Crystal & Symmetry & System & Theory & Remark & Result \\
\hline
CdInSbTe & R3m & - & r2SCAN+rVV10 & without LO-TO splitting & highest Γ-point phonon frequency 182 1/cm \\
SrAg$_{2}$SnSe$_{2}$S$_{2}$ & C2 & - & r2SCAN with spin–orbit coupling & The undoped crystal's own electrons and holes change the coefficient by 10 μV/K or more up to 10¹⁸ per cm³ at 600 K and up to 10¹⁹ at 900 K, and the second set's often at heavier doping and lower temperature too. Those values hang on the gap, and on giving electrons and holes the same relaxation time. r2SCAN usually makes a gap too narrow. HSE06 gives these bands a gap of 0.83 eV & intrinsic carrier concentration at 300 K 4.5e+15 per cm³; intrinsic carrier concentration at 600 K 4.7e+17 per cm³; intrinsic carrier concentration at 900 K 3.1e+18 per cm³ \\
manganese chromium selenide MnCr$_{2}$Se$_{4}$ & C2/m & 600 K & r2SCAN & - & phonon frequency below which 50% of the heat is carried for a grain size of 100 nm 71 1/cm; phonon frequency below which 90% of the heat is carried for a grain size of 100 nm 139 1/cm \\
Nb2Ge & I4/mcm & - & r2SCAN & - & Drude plasma energy 3.3 eV; root-mean-square Fermi velocity 0.33 ×10⁶ m/s; D(E$_{F}$) including both spins 0.67 per eV per atom; dimensionless electron–phonon coupling (EPC) strength λ 0.72; electron–phonon transport coupling constant λ$_{tr}$ 0.71; λ$_{tr}$-weighted median phonon energy 16 meV \\
intermetallic HfAuAl & F$\bar{4}$3m & - & r2SCAN & - & static k value 21 \\
scandium bismuth telluride Sc$_{4}$Bi$_{3}$Te & Cmmm & - & PBEsol with spin–orbit coupling & - & ħω_ph at 50% of cumulative ρ(77 K) 12 meV \\
barium magnesium phosphide Ba$_{2}$MgP$_{2}$ & Cmc2$_{1}$ & electrons & HSE06 with spin–orbit coupling & - & thermopower S with 1e+18 carriers/cm³ at 600 K -506 μV K⁻¹; thermopower S with 1e+19 carriers/cm³ at 600 K -311 μV K⁻¹; thermopower S with 1e+20 carriers/cm³ at 600 K -138 μV K⁻¹; thermopower S with 1e+21 carriers/cm³ at 600 K -67 μV K⁻¹ \\
iron chromium iridium oxide FeCrIrO$_{6}$ & P$\bar{3}$1c & 300 K & r2SCAN+U & - & lattice thermal conductivity along the a axis within a single 100 nm grain 4.2 W/mK; lattice thermal conductivity κ$_{L}$ of an individual 100 nm crystallite along the b axis 4.2 W/mK; lattice thermal conductivity along the c axis within a single 100 nm grain 4.3 W/mK \\
fergusonite dysprosium niobate & - & - & r2SCAN & - & strongest IR peak position 586 1/cm; highest infrared intensity among the vibrational modes 1535 km/mol; IR intensity summed over all modes 6440 km/mol; max. polar LO freq. 844 1/cm \\
barium zinc antimonide Ba$_{2}$ZnSb$_{2}$ & Ibam & - & r2SCAN+rVV10 & - & pressure derivative of the highest mode frequency 6.2 cm-1/GPa; Grüneisen parameter γ$_{i}$ of the highest-wavenumber mode 1.34; minimum phonon Gruneisen parameter with a low-frequency cutoff of 50 cm-1 0.1; B$_{0}$ 37 GPa \\
praseodymium zirconium fluoride PrZr$_{2}$F$_{11}$ & Ibam & - & r2SCAN & - & formation energy from the elements -4.1 eV per atom \\
LaAs2 & P21/c & at 300 K & r2SCAN+rVV10 & - & phonon frequency below which 50% of the heat is carried for a grain size of 100 nm 63 1/cm; phonon frequency below which 90% of the heat is carried for a grain size of 100 nm 117 1/cm \\
alpha-Ta5Si3 & I4/mcm & Si 2p core level, reference: silicon, in space group 227 & r2SCAN & - & BE relative to E$_{F}$ 98.79 eV; shift in binding energy 0.00 eV; initial-state contribution to the core-level shift 0.16 eV; final-state contribution to the CLS -0.15 eV \\
FeB-type HfB & Pnma & - & r2SCAN & - & Hf phonon band center 146 1/cm; B phonon band center 520 1/cm \\
chromium titanium sulfide Cr$_{2}$TiS$_{4}$ & C2/m & - & r2SCAN & - & atomic volume 18 Å^3/atom \\
t-lanthanum vanadate & - & - & r2SCAN & - & average high-frequency dielectric constant ε$_{∞}$ 3.90; average static dielectric constant 11.8; average polar phonon energy 58 meV; average phonon energy ⟨ħω⟩ 46 meV \\